DFT results

| Crystal | Space group | Method | Néel temperature used in the spin-dynamics simulation [K] | Maximum magnon frequency ν$_{max}$ (T = 300 K) [THz] | Spectral width of the highest-frequency magnon peak at room temperature [THz] |
|---|---|---|---|---|---|
| La2NiO4 | P42/ncm | UppASD on a fit to orders in HSE06 | 349 | 23.1 | 3.9 |